DFT results

Be solute at the Σ5(210)[001] STGB in bcc Mo, on the most open Mo site of the GB, 1 solute/0.89 nm²; r2SCAN meta-GGA (remark: this method missed its lab check); energy change on moving the solute from a substitutional site in bulk Mo to the segregation site 0.30 eV